Computed values

InAs (space group Pa-3, no. 205), (001) surface, d_slab = 7.5 Å by MACE-MPA-0 (machine-learned potential) (remark: doubtful: the cells may differ in a second way, such as a distortion that only some of them made, so their differences needn't come from the stated change) → surface energy γ 0.23 J/m² [measured: InAs (F-43m): surface energy 0.43 J/m² (single crystal, (110) face, indentation)]
Hf4CN (space group Cmmm), (100) surface, 11.4 Å film by SevenNet-l3i5 (machine-learned potential) → surface energy γ 1.49 J/m²
B2 SrCd, (110) surface, d_slab = 8.4 Å by SevenNet-0 (machine-learned potential) → surface energy γ 0.27 J/m²
Mo3CrN4 (space group P-6m2, no. 187), (11-20) surface, d_slab = 5.6 Å by SevenNet-l3i5 (machine-learned potential) → surface energy γ 1.86 J/m²